First-principles data

[LC-ωPBE-D3(BJ)/SMD//B3LYP-D4] HF2⁻ attack in water that opens the SiF2O(SiH2O) ring (a cluster mimicking strained SiO2) at the Si–O bond of SiF2-O, 3 added explicit waters, c(etchant) = 1 mol/L, along the associative path (remark: this method missed its lab check): Gibbs energy change ΔG for forming the prereaction complex from the separated reactants at 25 °C = 29.9 kJ mol⁻¹, relative free energy ΔG of the adduct IM1 at 25 °C (separated reactants taken as zero) = -38.5 kJ mol⁻¹, Gibbs energy ΔG at 25 °C of transition state 2 (2 hydrogen transfers) referenced to infinitely separated reactants = -36.5 kJ mol⁻¹, ΔG(separated reactants → adduct Int2) at 25 °C = -52.3 kJ mol⁻¹, Gibbs energy of the third transition state relative to the separated reactants (Si-F forms, Si-O breaks and 4 H transfers, 25 °C) = -15.7 kJ/mol, relative Gibbs energy of the post-reaction complex (25 °C, separated reactants as zero) = -135.2 kJ mol⁻¹
[r²SCAN on r²SCAN+rVV10 geometries] pristine (010) facet of Pnma NiSi (smallest lattice constant b), F atom (in C4F6, which has no bond to the surface; bonded to C; F-C 1.34 Å; one of 4 alike) of reacted octafluorocyclobutane (split into C4F6 (with no bond to the surface) and 2 × F (on Si)), θ = 0.89 nm⁻² (remark: the thin slab distorts; the surface is metastable, as it has a lower form; other products may be lower; a charge-transfer final state, so the main line may lie higher): Bader charge of F with the core hole (hole charge included) = 0.03 e, ΔN_Bader of the adsorbate (core-hole state minus ground state, overestimates charge transfer) = 0.51
[scalar-relativistic LDA] pair of neutral I and Hf atoms in vacuum, energies in the center-of-mass system, classical scattering by the repulsive branch of the lowest state identified (remark: not checked against measurements): momentum-transfer cross section at 100 eV = 5.77 Å², momentum-transfer cross section at 300 eV = 3.68 Å², momentum-transfer cross section at 1000 eV = 2.08 Å², momentum-transfer cross section at 3000 eV = 1.17 Å²
[HSE06 on r²SCAN geometries (VASP)] cubic BAs (space group F-43m), Ge replacing B at the coherent twin interface with (111) twin plane, twinned by rotation, not reflection, net charge +1 (remark: not checked against measurements; uncertain by about 0.005 eV from the potential step across the fault): dopant segregation energy at the site closest to the fault plane, taken from the side of the polar fault with the lower dopant energy, negative values meaning segregation is favored = -0.077 eV